With scalar-relativistic r2SCAN, we obtain for the Cl–Zr pair (neutral atoms, isolated) (best candidate found for the electronic ground state) an energy of the next electron configuration found above the lowest at 0.9 Å separation of 0.06 eV, an energy of the next electron configuration found above the lowest at 1.1 Å separation of 0.07 eV, an energy of the next electron configuration found above the lowest at 1.2 Å separation of 0.48 eV, an energy of the next electron configuration found above the lowest at 1.3 Å separation of 0.11 eV, an energy of the next electron configuration found above the lowest at 1.4 Å separation of 0.18 eV and an energy of the next electron configuration found above the lowest at 1.5 Å separation of 0.26 eV.

Calculations on gaseous ReO3(NH2)⁻ (doublet, anion of: amidotrioxorhenium) with ωB97X-D3(BJ) yield a highest Hirshfeld-partitioned spin population at a single O center of 0.30 and an amido ligand spin population (Hirshfeld) of 0.06.

Calculations on the gas-phase reaction Co(EtCp)2 → Co + [CH3][CH2][C]1[CH][CH][CH][CH]1[CH]1[CH][CH][CH][C]1[CH2][CH3] with PBE0-D3(BJ) (remark: a ground state's spin is unsure; a bond opens before this saddle, over an unknown barrier) yield a TS imaginary mode frequency (absolute value) of 493 1/cm, a shortest Co-C distance in the transition state (breaking bond) of 2.262 Å, a longest Co-C distance in the transition state (breaking bond) of 2.584 Å and a carbon–carbon distance in the transition state (bond being made) of 1.953 Å.

With PBEsol ΔSCF on r2SCAN+rVV10 geometries, we obtain for a Cl atom (bonded to 3 Mo of the surface) of reacted HfCp2Cl2 (split into C10H9ClHf (on Mo), H (on Mo) and Cl (on Mo)) on clean Mo(110) (0.89 nm⁻² coverage) (remark: not checked against measurements; other products may be lower) a core-level Cl 2p3/2 binding-energy shift (relative to Cl bonded to Hf in gaseous HfCp2Cl2, after adding the adsorbate-free surface's work function) of -0.12 eV.